AlB2-type yttrium diboride
functional: DFT-LDA
electronic DOS in a window of about ±0.2 eV centered on the Fermi energy: 0.334 states/eV per atom
average band velocity magnitude at EF: 5.899 10⁵ m/s

beta-CoH2O2
functional: r²SCAN+rVV10
remark: doubtful: the average over energy may be far from the value at the Fermi level itself, and can even change the other way
electronic DOS in a window of about ±0.2 eV centered on the Fermi energy: 1.021 states/eV per atom

Mg2SrTl in P4/mmm, #123
functional: rSCAN
electronic DOS in a window of about ±0.2 eV centered on the Fermi energy: 0.471 states/eV per atom
average band velocity magnitude at EF: 7.101 10⁵ m/s

Ba2O6RuZr in Fm-3m, #225, (001) biaxial strain, ε∥ = -3%, ε⊥ = 0
functional: DFT (PBE)
electronic DOS in a window of about ±0.2 eV centered on the Fermi energy: 0.251 states/eV per atom
electron spin polarization in an energy window around EF: -92.76 %
largest single-site spin moment (m_max): 1.378 Bohr magnetons
average in-plane stress (tensile positive): -14.14 GPa

CTeZn3 in Pmmm, #47
functional: PBEsol+SOC
electronic DOS in a window of about ±0.2 eV centered on the Fermi energy: 0.210 states/eV per atom

ordered Ta0.6Nb0.4C in C2/m, #12, under biaxial strain of -2.4% in the (010) plane
functional: DFT (PBEsol)
electronic DOS in a window of about ±0.2 eV centered on the Fermi energy: 0.316 states/eV per atom
strain energy: 29.40 meV per atom
average in-plane stress (tensile positive): -18.03 GPa

Ru3Co in P-6m2, +2% biaxial strain in the (0001) plane
functional: SCAN
electronic DOS in a window of about ±0.2 eV centered on the Fermi energy: 1.185 states/eV per atom
average band velocity magnitude at EF: 3.531 10⁵ m/s

C3GeSn4 in R3m, #160
functional: DFT-LDA
electronic DOS in a window of about ±0.2 eV centered on the Fermi energy: 0.229 states/eV per atom

IrLaNaO4 in I4mm, #107
functional: DFT (PBE)
electronic DOS in a window of about ±0.2 eV centered on the Fermi energy: 0.520 states/eV per atom

CN3Nb4 in Imm2, #44
functional: optB88-vdW
electronic DOS in a window of about ±0.2 eV centered on the Fermi energy: 0.382 states/eV per atom

Ga (gallium) in I-43d, #220, +1.5% strain applied along the [110] axis
functional: DFT (PBE)
electronic DOS in a window of about ±0.2 eV centered on the Fermi energy: 0.430 states/eV per atom
σ (uniaxial, tension positive): 0.527 GPa

CdCoO2 in R-3m, #166, cell parameters taken from CoNiO2
functional: DFT (PBE)
remark: doubtful
electronic DOS in a window of about ±0.2 eV centered on the Fermi energy: 0.916 states/eV per atom

Al2In2N3Sb in P3m1, #156, under an applied pressure of 0.5 GPa
functional: rev-vdW-DF2
electronic DOS in a window of about ±0.2 eV centered on the Fermi energy: 0.151 states/eV per atom

ordered Sn0.5Ge0.5 in Fmmm, #69
functional: RPBE
electronic DOS in a window of about ±0.2 eV centered on the Fermi energy: 0.398 states/eV per atom

CrN3W2 in P-6m2, #187, under an applied pressure of 4 GPa
functional: LAK
electronic DOS in a window of about ±0.2 eV centered on the Fermi energy: 0.672 states/eV per atom

BaCrSb2 in I4/mmm
functional: r2SCAN meta-GGA
electronic DOS in a window of about ±0.2 eV centered on the Fermi energy: 0.646 states/eV per atom
largest single-site spin moment (m_max): 3.647 Bohr magnetons

O6PbRu2Sr in Imm2, #44, cell parameters taken from BaSrRu2O6
functional: r2SCAN meta-GGA
electronic DOS in a window of about ±0.2 eV centered on the Fermi energy: 0.292 states/eV per atom
electron spin polarization in an energy window around EF: -92.19 %
largest single-site spin moment (m_max): 1.450 Bohr magnetons

Al7Pt in Pmmm, #47
functional: DFT (PBE)
electronic DOS in a window of about ±0.2 eV centered on the Fermi energy: 0.331 states/eV per atom

Sn7Ge in Cm
functional: DFT (PBEsol)
electronic DOS in a window of about ±0.2 eV centered on the Fermi energy: 0.086 states/eV per atom

GeMoSi3W in Amm2, #38
functional: r2SCAN meta-GGA
electronic DOS in a window of about ±0.2 eV centered on the Fermi energy: 0.077 states/eV per atom

θ-CuGa2
functional: DFT (PBEsol)
electronic DOS in a window of about ±0.2 eV centered on the Fermi energy: 0.331 states/eV per atom
polycrystalline shear modulus in the Voigt-Reuss-Hill approximation: 30.33 GPa
polycrystalline Young's modulus (Hill): 81.08 GPa
c11: 147.1 GPa
c12: 20.81 GPa
c13: 74.98 GPa

CoFeMn2 in Pmmm, #47, (001) biaxial strain, ε∥ = +1.5%, ε⊥ = 0
functional: DFT (PBE)
electronic DOS in a window of about ±0.2 eV centered on the Fermi energy: 1.225 states/eV per atom
average band velocity magnitude at EF: 2.199 10⁵ m/s
electron spin polarization in an energy window around EF: 52.27 %
largest single-site spin moment (m_max): 2.302 Bohr magnetons

SeSnTe in P3m1, #156, cell parameters taken from PtSeTe
functional: PBE+D3(BJ)
electronic DOS in a window of about ±0.2 eV centered on the Fermi energy: 0.375 states/eV per atom
average band velocity magnitude at EF: 9.744 10⁵ m/s

AgMo in Cmmm, #65, under biaxial strain of -2.4% in the (100) plane
functional: DFT (PBEsol)
electronic DOS in a window of about ±0.2 eV centered on the Fermi energy: 0.669 states/eV per atom
average band velocity magnitude at EF: 5.990 10⁵ m/s
average in-plane stress (tensile positive): -0.841 GPa